{"formula": "PuSrNa2O4", "sg": "P2/m, #10", "xc": "DFT (r2SCAN)", "magnetic moment [μ_B/atom]": 0.00}
{"formula": "C12H14CdCl2N2", "sg": "P21/c, #14", "xc": "r2SCAN+rVV10", "electron effective mass along a direction 9° from [001] [m_e]": 2.2, "effective mass of electrons at an angle of 9° to the normal of the (100) plane [m_e]": 4.1, "m_e* along b [m_e]": 9.8}